Compound, Symmetry, System, Theory, Remark, CBM depth below vacuum [eV], expt.
ordered AlP0.25As0.75 (010), "Cm, monoclinic", t_film = 6.0 Å, DFT (LDA), -, 4.65, -
ilmenite-type MgGeO3, R-3, "(0001) surface, 4.6 Å film", DFT (r2SCAN), -, 1.20, -
ZnPbS2 (11-20), "R3m, rhombohedral", t_film = 5.8 Å, DFT (r2SCAN), -, 3.49, -
magnesium germanium nitride (11-20), "P3m1, trigonal", t_film = 8.0 Å, PBE+D3, -, 4.01, -
HfSnS4, C2/m, "sheet, 2 layers", PBE+D3(BJ), -, 6.20, -
Sn2MgGe3O6, -, 2D sheet, DFT (PBEsol), doubtful, 2.78, -
coccinite (mercury(II) iodide), -, "2D sheet, number of layers: 3", DFT (LDA), -, 4.91, -
BeGeAs2 (11-20), "R3m, rhombohedral", t_film = 3.8 Å, DFT (PBEsol), -, 4.47, -
ordered Ga0.5Al0.5P (11-20), "P3m1, trigonal", t_film = 11.5 Å, DFT (LDA), -, 4.30, -
delta-gallium(II) selenide, "P6_3mc, hexagonal", "2D sheet, number of layers: 2", PBE0@PBE, -, 3.34, GaSe (phase not stated): electron affinity 3.35 eV
SnPS3, "R-3, rhombohedral", "2D sheet, number of layers: 1", SCAN, -, 4.07, -
aluminium niobate (010), "Cmmm, orthorhombic", t_film = 12.9 Å, DFT (PBE), -, 5.63, -